Calculated properties

| Formula | Case | Theory | Remark | Isotropic ¹³C hyperfine coupling a [MHz] | Axial ¹³C hyperfine coupling b (A∥ = a + 2b) [MHz] |
|---|---|---|---|---|---|
| β-carborundum | pair made of B on the Si site and B on the C site, 3C polytype, charge -1, spin 1/2, about C3v symmetry, nucleus: C with 4 Si at 1.88 to 1.90 Å, 6.09 Å from the atom with the most spin, mean of 3 alike | r²SCAN on HSE06 geometries | in a test radical the isotropic part was over 25% off the all-electron value | 7.17 | 1.31 |